Simulation summary

compound & case & functional & remark & (+1/−1) level's depth below the conduction band minimum [eV] \\
\hline
N on O's site in amorphous InGaZnO4 (cooled at 270 K/ps) & at an O site originally bonded to Ga at 1.84 Å, Zn at 1.98 Å, Zn at 2.15 Å, In at 2.20 Å & HSE06 (relaxed in HSE06) & a learned potential made the glass; not checked against measurements, and a related check on crystals missed; the RPA puts such levels lower in energy; one site in one model & 1.19 \\